| crystal | case | theory | remark | Zn 2p binding energy relative to the average for zinc in the defect-free film [eV] |
|---|---|---|---|---|
| amorphous In-Zn oxide (In:Zn = 1:3) | Zn atom (neighbours O at 1.96, 2.07 and 2.09 Å; H at 1.67 Å; nearest metal Zn at 2.84 Å; 1.67 Å from the defect) at an O vacancy holding one H (charge -1; as H on metal; the missing O was bonded to 3 In and 1 Zn; nearest metals In at 1.6 Å, In at 2.0 Å, Zn at 2.3 Å, In at 2.7 Å and In at 3.6 Å) | LAK ΔSCF on r2SCAN geometries | not checked against measurements; a learned potential made the glass; it may ionize in a larger cell; metals trap two of the electrons, and in HSE06 such forms are almost never as stable as charge +1; without the cell's charged background, about 0.2 eV higher per unit of positive charge | -0.06 |